DFT results

The (0 0 1) surface of Zr2O (P42/mnm) (4.9 Å thick layer) was studied in vdW-DF3-opt2 (remark: doubtful: it includes the strain energy of another functional's geometry), where its surface energy σ equals 1.90 J m-2.
The (0 0 1) surface of Sn2Zn2Y (Cmcm) (6.5 Å thick layer) was studied in optPBE-vdW (remark: doubtful: it includes the strain energy of another functional's geometry), where its surface energy σ equals 0.86 J m-2.
The (1 0 0) surface of RbCuF3 (rubidium copper trifluoride) (I4/mcm) (5.9 Å thick layer) was studied in HISS (remark: doubtful: it includes the strain energy of another functional's geometry), where its surface energy σ equals 0.25 J m-2.
The (0 1 0) surface of InCdLiSe3 (Cm) (10.5 Å thick layer) was studied in vdW-DF-C09 (remark: doubtful: it includes the strain energy of another functional's geometry), where its surface energy σ equals 0.52 J m-2.
The (11-20) surface of CdSnO3 (cadmium metastannate) (R3c) (11.1 Å thick layer) was studied in r2SCAN+D3(BJ)-ATM (remark: doubtful: it includes the strain energy of another functional's geometry), where its surface energy σ equals 1.49 J m-2.
The (010) surface of GaAl2B2N5 (Imm2) (7.1 Å film) was studied in DFT-HSE06, where its surface energy σ equals 2.98 J m-2.
Within DFT-r2SCAN, the (101) surface of Ta4CoP (P4/mcc) (7.7 Å film) is found to have a surface energy σ of 2.69 J m-2.
The (1 0 0) surface of AgRbO2 (C2/c) (16.3 Å thick layer) was studied in r2SCAN+D3(BJ), where its surface energy σ equals 0.58 J m-2.
The (11-20) surface of IrBa (P63/mmc) (5.3 Å thick layer) was studied in PET-OMat-S (machine-learned potential), where its surface energy σ equals 0.42 J m-2.
The (11-20) surface of YBa2S3 (P-3m1) (12.5 Å thick layer) was studied in PET-OMAD-S (machine-learned potential), where its surface energy σ equals 0.71 J m-2.
Within SevenNet-0 (machine-learned potential), the (1 0 0) surface of Rh5Ge3 (Pbam) (13.5 Å thick layer) is found to have a surface energy σ of 1.41 J m-2.
The (1 0 0) surface of CdAg2SiTe4 (I-42m) (9.4 Å thick layer) was studied in MS-PBEl (remark: doubtful: it includes the strain energy of another functional's geometry), where its surface energy σ equals 0.39 J m-2.
The (1 0 1) surface of γ-CuTi-type AgTi (10.8 Å thick layer) was studied in DFT-HSE06 (remark: doubtful: it includes the strain energy of another functional's geometry), where its surface energy σ equals 1.83 J m-2.
The (1 0 0) surface of Al7Mg2Ca3 (C2/m) (9.2 Å thick layer) was studied in DFT-PBEsol, where its surface energy σ equals 0.93 J m-2.
Within AM05, the (1 0 0) surface of InZn2AuLa (I-4m2) (4.4 Å thick layer) (remark: doubtful: it includes the strain energy of another functional's geometry) is found to have a surface energy σ of 1.13 J m-2.
Within optB86b-vdW, the (11-20) surface of SnPb2SeTe2 (P3m1) (6.7 Å thick layer) (remark: doubtful: it includes the strain energy of another functional's geometry) is found to have a surface energy σ of 0.55 J m-2.
Within DFT-PBEsol, the (1 0 0) surface of CaBa2B2S6 (C2/m) (5.0 Å thick layer) is found to have a surface energy σ of 0.52 J m-2.
Within DFT-r2SCAN, the (0 0 1) surface of MoV11 (Immm) (19.0 Å thick layer) is found to have a surface energy σ of 2.76 J m-2.
The (10-10) surface of PbCs2F6 (P-3m1) (11.1 Å thick layer) was studied in DFT-r2SCAN, where its surface energy σ equals 0.19 J m-2.
Within r2SCAN+SOC, the (1 0 0) surface of CuHfSi2 (P4/nmm) (9.1 Å thick layer) is found to have a surface energy σ of 2.11 J m-2.
The (0 0 1) surface of KICl2 (potassium iododichloride) (C2/c) (13.0 Å thick layer) was studied in DFT-r2SCAN, where its surface energy σ equals 0.08 J m-2.
Within DFT-r2SCAN, the (11-20) surface of Co3Ru (P-6m2) (6.4 Å thick layer) (remark: doubtful: it includes the strain energy of another functional's geometry) is found to have a surface energy σ of 2.38 J m-2.
The (010) surface of TiTa2Mo (Immm) (6.9 Å film) was studied in LDA (VWN) (remark: doubtful: it includes the strain energy of another functional's geometry), where its surface energy σ equals 2.58 J m-2.
Within DFT (LDA), the (1 0 0) surface of CoLaBN (P4/nmm) (5.5 Å thick layer) (remark: doubtful: it includes the strain energy of another functional's geometry) is found to have a surface energy σ of 2.19 J m-2.
Within PET-OMAD-S (machine-learned potential), the (001) surface of Ru2Si (C2/m) (5.4 Å film) is found to have a surface energy σ of 2.57 J m-2.
Within MACE-MPA-0 (machine-learned potential), the (0 1 0) surface of SnZrHf (Pnma) (9.6 Å thick layer) is found to have a surface energy σ of 1.39 J m-2.
The (1 0 1) surface of Fe2ThGe2 (I4/mmm) (11.3 Å thick layer) was studied in rVV10 (remark: doubtful: it includes the strain energy of another functional's geometry), where its surface energy σ equals 1.77 J m-2.
Within DFT-PBEsol, the (1 0 0) surface of Ni5Nb3Sb5 (C2) (9.2 Å thick layer) is found to have a surface energy σ of 1.75 J m-2.
Within optB88-vdW, the (0 1 0) surface of ordered Hf0.6Ti0.4C (Immm) (9.0 Å thick layer) (remark: doubtful: it includes the strain energy of another functional's geometry) is found to have a surface energy σ of 2.05 J m-2.
The (11-20) surface of AlInSrGe2 (P3m1) (4.4 Å thick layer) was studied in optB88-vdW (remark: doubtful: it includes the strain energy of another functional's geometry), where its surface energy σ equals 0.71 J m-2.
Within DFT-r2SCAN, the (110) surface of TaIr4Al5 (P4/mmm) (8.3 Å film) is found to have a surface energy σ of 2.19 J m-2.
The (11-20) surface of Ni2PtSi4 (R-3m) (7.3 Å thick layer) was studied in PET-OMat-S (machine-learned potential), where its surface energy σ equals 1.41 J m-2.